Formula & Space group & System & Method & Remark & Result \\
\hline
reaction RuO(tmm)* → Ru(tmm)* + O* on Ru(0001) & - & tmm: trimethylenemethane & harmonic transition-state theory on r2SCAN+rVV10//rev-vdW-DF2 & the same calculation in rev-vdW-DF2 missed its lab check on barriers; the saddle has no imaginary mode on a rigid slab & log10(k$_{1}$/s⁻¹), forward step, T = 200 °C 6.8; log10(k$_{1}$/s⁻¹), forward step, T = 300 °C 7.8; log10(k$_{1}$/s⁻¹), forward step, T = 400 °C 8.6; log₁₀(k_−1/s⁻¹), reverse step, per site with θ = 1 for each reacting adsorbate, T = 300 °C 5.6 \\
amorphous indium gallium zinc oxide with an atomic ratio of In:Ga:Zn = 4:2:3 & - & In atom (bonded to 5 O; to 4 O without the defect; 3.15 Å from the defect) at interstitial H (charge -1; as H on metal; nearest metals In at 1.8 Å, In at 2.2 Å, Zn at 2.4 Å, In at 2.5 Å and In at 3.1 Å) & LAK on r2SCAN geometries & such values missed their lab check, which had only other elements; a learned potential made the glass; usually not the lowest form at this charge & ¹¹⁵In NQCC (C_Q) -239 MHz \\
cubic Mo & #229 & uniaxial tension along [111] superimposed on a constant hydrostatic pressure of 8 GPa, other stress components relaxed, stress and strain relative to the hydrostatic state & r2SCAN & - & shortest Mo–Mo bond length at peak stress among bonds present in the unstrained crystal 2.63 Å; length of the longest original Mo–Mo bond at the stress maximum 3.38 Å \\
electron-impact fragmentation of SnF(OH)$_{2}$ gas into the positive ion SnF(OH)⁺ and the negative ion OH⁻ & - & - & ωB97M-V//ωB97X-D3(BJ) & not checked against measurements & 0 K thermochemical threshold energy 10.17 eV \\
gas-phase dissociative electron attachment e⁻ + IrCp(PMe3) → Ir(PMe3)⁻ + Cp & - & - & r2SCAN-D4//ωB97X-D3(BJ) & not checked against measurements; a ground state's spin is unsure & 0 K thermochemical threshold energy 2.96 eV \\
Ga$_{2}$Br$_{6}$ (solid) & - & 2 formula units per primitive cell of the P21/c molecular crystal & rev-vdW-DF2 & - & mean r(Ga–Br) 2.390 Å; minimum intermolecular Br–Br distance 3.79 Å; shortest intermolecular Br···Ga distance 4.39 Å \\
amorphous InGaZnO4 of low density (5.53 g/cm³) & - & Zn atom (bonded to 4 O at 1.88 to 2.05 Å), defect-free, quenched sample 8 & r2SCAN & such values missed their lab check; a learned potential made the glass & QCC C_Q for Zn-67 22.9 MHz; quadrupole asymmetry parameter η 0.61 \\
an isolated pair of neutral F and Tl atoms & - & lowest electronic state found, positive if the Tl end is positive & scalar-relativistic r2SCAN & - & net electric dipole at a pair distance of 0.6 Å -1.56 D; net electric dipole at a pair distance of 0.7 Å -1.53 D; net electric dipole at a pair distance of 0.8 Å -1.37 D; net electric dipole at a pair distance of 0.9 Å -1.18 D; net electric dipole at a pair distance of 1 Å -1.09 D; net electric dipole at a pair distance of 1.1 Å -3.46 D \\
gaseous SiH2(hmds) & - & name: (bis(trimethylsilyl)amido)dihydridosilicon & ωB97M-V//ωB97X-D3(BJ) & not checked against measurements & adiabatic ionization potential 5.90 eV \\
Hf2Ga & I4/mcm & r2SCAN structure & PBEsol + Boltzmann transport with a constant relaxation time & the same calculation in r2SCAN missed its lab check on Hall coefficients for a constant mean free path & initial slope dρ_H/dB of the ordinary Hall resistivity for B ∥ a at 295 K (negative if electron-like) 1.05 ×10⁻¹⁰ m³/C; low-field ordinary R$_{H}$ (295 K, H ∥ c) 5.96 ×10⁻¹⁰ m³/C; 295 K ordinary Hall coeff. (low field, avg. over directions, − for electrons, + for holes) 2.69 ×10⁻¹⁰ m³/C \\
amorphous In-Ga-Zn oxide (In:Ga:Zn = 3:2:1) & - & O atom (bonded to 2 In, 1 Ga and 1 Zn; 3.85 Å from the defect) at an O vacancy holding two H (charge 0; as two H on metals; the missing O was bonded to 2 In, 1 Ga and 1 Zn; nearest metals Zn at 1.9 Å, Ga at 2.1 Å, In at 2.5 Å, In at 3.1 Å and In at 3.6 Å) & r2SCAN & not checked against measurements; a learned potential made the glass; with the core hole its sign may differ & initial-state oxygen 1s core-electron binding energy minus its mean value in the film without defects 0.10 eV; O 1s binding energy shift in the initial-state approximation, relative to the same atom without the defect 0.04 eV \\
V_OH defect (one H inside an O vacancy) in a-In-Ga-Zn-O with In:Ga:Zn = 1:1:2 & - & charge state -1, H bonded to two Zn atoms (1.70 and 1.75 Å), closest O 2.58 Å away from H & r2SCAN & a learned potential made the glass; this method's wavenumbers just missed their lab check & maximum harmonic vibrational wavenumber of H 1339 cm⁻¹; Bader charge on H -0.42 e \\